Calculated properties

[LDA] Sc6Zn2HgAl3 (Cmmm) (remark: doubtful: it includes the strain energy of another functional's geometry): energy of mixing ΔE_mix (reference states: Sc2ZnAl and Sc2HgAl, both in space group P4/mmm) = 5.282 meV per atom